formula, space group, system, theory, surface energy per unit area [J/m²]
lanthanum antimonide La₂Sb, I4/mmm, "(0 0 1) facet, terminated by La over Sb", r2SCAN+rVV10, 0.80
Zr3Co2CuAl3, P-62m, "(10-10) surface, ending in half a plane of ZrCuAl over Al", r2SCAN, 2.27
CoC4N2H4Cl2, Cmmm, "(021) surface, ending in 2 H over C2Cl", r2SCAN+rVV10, 0.31
(1 0 5) ordered Ta₀.₂Nb₀.₈C surface, Immm, terminated by TaNb₄C₅ over TaNb₄C₅, r2SCAN, 1.60
lanthanum yttrium selenide LaYSe₃, Pnma, "(0 0 1) facet, terminated by Y over Se", r2SCAN+rVV10, 1.02
(1 0 1) intermetallic BaAu₂Al surface, Pnma, terminated by Ba over Au, r2SCAN, 0.77
(1 0 0) intermetallic Ca₃Ag₂Zn surface, P4/mmm, terminated by a half layer of Ag₂Zn over 3 Ca, r2SCAN, 0.82
Ti6Al2N, P-3m1, "(10-10) surface, ending in TiAl over 2 Ti", r2SCAN, 1.99
(0 0 1) Ruddlesden-Popper SrLa₂Al₂O₇ surface, -, terminated by O over La, r2SCAN, 0.98
(0 1 0) MgZr₃PdPt₂Al₂ surface, Amm2, terminated by a half layer of MgZrPd over Al, r2SCAN, 1.90
L12 TiIr3, Pm-3m, "(110) surface, ending in half a plane of Ir over TiIr", r2SCAN, 3.01
AgHg2InTe4, I-42m, "(110) surface, ending in half a plane of Hg2Te2 over AgInTe2", r2SCAN+rVV10, 0.39